Computed values

formula; symmetry; theory; result
Ag₂HgSe₂(001) surface; C2/m; r2SCAN+rVV10; surface formation energy 0.3 J/m2
Y₂MoO₆; P2₁2₁2₁; r2SCAN+U; ΔH_f -3.1 eV per atom